Calculated properties

compound & case & theory & remark & adsorption energy before reaction (negative if bound) [eV] & reaction energy (from the separated reactants to the separated products) [eV] & reaction energy (from the separated reactants to the adsorbed products, before desorption) [eV] & desorption energy of the gaseous product [eV] \\
\hline
Cl-terminated Si(001)-(2×1) stepped surface whose SB step edges are rebonded & reaction GeH4(g) + Cl* → GeH3* + HCl(g) (exchange with a surface group; the two bonds swap partners) at a surface Si atom that is rebonded to a step, surface supercell of 4.73 nm² & HSE06-D3(BJ)//r²SCAN+rVV10 & not checked against measurements & -0.31 & 0.33 & 0.27 & 0.06 \\
α-cristobalite SiO2(101) with 4.9 single silanols per nm² & etch step (*O)3Si(CH3) + H(g) → (*O)3Si(CH2•) + H2(g) (H• taking H), 1.63 nm² cell & HSE06-D3(BJ)//r²SCAN+rVV10 & not checked against measurements & -0.04 & 0.09 & 0.01 & 0.08 \\